Calculated properties

When trigonal AlAs2LiSi7 (P3m1) is calculated with HSE06, the calculated least direct gap is 0.50 eV. We ran r²SCAN+rVV10 on tetragonal Sb2Te3Zn4 (P-4m2) and found that its calculated least direct gap is 1.10 eV.